Calculated properties

MnFeB₂, (100)-oriented film, thickness t ≈ 7 Å (ordered-cell indices), Ru substitution at the outermost Fe sites by DFT-PBEsol → mean nearest-neighbour (NN) spacing 1.941 Å, vertical height h between the lowest and highest atoms 5.964 Å, nearest-neighbor distance between a substituted site and the rest of the film 2.102 Å
InScO₃ in C2/m, #12, (001)-oriented surface, thickness t = 19.7 Å by DFT-PBEsol → mean nearest-neighbour (NN) spacing 2.064 Å, geometric slab thickness excluding atomic radii 17.45 Å, separation of the closest pair of atoms 1.978 Å
HfTiS₄ in P2/m, #10, freestanding sheet, 2-layer-thick film by PBE+D3(BJ) (remark: doubtful: the result may have an error that comes from the set-up or the analysis) → mean nearest-neighbour (NN) spacing 2.448 Å
B1 NaBr, (001)-oriented surface, thickness t = 5.9 Å by DFT-PBEsol → mean nearest-neighbour (NN) spacing 2.915 Å, geometric slab thickness excluding atomic radii 3.117 Å, separation of the closest pair of atoms 2.915 Å
GaAl₃N₃P in P3m1, #156, (11-20)-oriented surface, thickness t = 6.6 Å by DFT-PBE → mean nearest-neighbour (NN) spacing 1.904 Å, geometric slab thickness excluding atomic radii 6.504 Å, separation of the closest pair of atoms 1.786 Å
Al₄P₂AsSb in R3m, #160, (11-20)-oriented surface, thickness t = 4.1 Å by DFT-r2SCAN → mean nearest-neighbour (NN) spacing 2.347 Å, geometric slab thickness excluding atomic radii 3.051 Å, separation of the closest pair of atoms 2.286 Å
MgZrSb₂ in R-3m, #166, (11-20)-oriented surface, thickness t = 4.0 Å by DFT-PBEsol → mean nearest-neighbour (NN) spacing 2.810 Å, geometric slab thickness excluding atomic radii 2.775 Å, separation of the closest pair of atoms 2.800 Å
Heusler LiAg₂Sn in Fm-3m, #225, (110)-oriented surface, thickness t = 9.3 Å by DFT-PBEsol → mean nearest-neighbour (NN) spacing 2.776 Å, geometric slab thickness excluding atomic radii 7.731 Å, separation of the closest pair of atoms 2.757 Å
BaPtAs in P213, (001) surface, 10.2 Å film by DFT-PBE → mean nearest-neighbour (NN) spacing 2.713 Å, geometric slab thickness excluding atomic radii 9.319 Å, separation of the closest pair of atoms 2.410 Å
Cs₂TiPCl in P-6m2, #187, (11-20)-oriented surface, thickness t = 6.4 Å by DFT-PBEsol → mean nearest-neighbour (NN) spacing 2.954 Å, geometric slab thickness excluding atomic radii 4.807 Å, separation of the closest pair of atoms 2.218 Å
eta2-AlCu, (100)-oriented surface, thickness t = 15.7 Å by DFT-PBEsol → mean nearest-neighbour (NN) spacing 2.440 Å, geometric slab thickness excluding atomic radii 14.37 Å, separation of the closest pair of atoms 2.328 Å
LuGaO3 in C2/m, (001) surface, 6.0 Å film by DFT-PBEsol → mean nearest-neighbour (NN) spacing 1.888 Å, geometric slab thickness excluding atomic radii 4.718 Å, separation of the closest pair of atoms 1.778 Å
AgInSe₂ in P3m1, #156, (11-20)-oriented surface, thickness t = 4.3 Å by DFT-PBEsol → mean nearest-neighbour (NN) spacing 2.518 Å, geometric slab thickness excluding atomic radii 3.130 Å, separation of the closest pair of atoms 2.506 Å
InSn in Cmme, #67, (010)-oriented surface, thickness t = 9.3 Å by DFT-PBE → mean nearest-neighbour (NN) spacing 3.252 Å, geometric slab thickness excluding atomic radii 7.249 Å, separation of the closest pair of atoms 3.191 Å
L12 Ni3Fe in Pm-3m, (111) surface, 8.1 Å film by DFT-PBEsol → mean nearest-neighbour (NN) spacing 2.418 Å, geometric slab thickness excluding atomic radii 5.979 Å, separation of the closest pair of atoms 2.396 Å
HfTa₄C₅ in C2/m, #12, (100)-oriented surface, thickness t = 9.1 Å by DFT-PBEsol → mean nearest-neighbour (NN) spacing 2.104 Å, geometric slab thickness excluding atomic radii 7.940 Å, separation of the closest pair of atoms 2.007 Å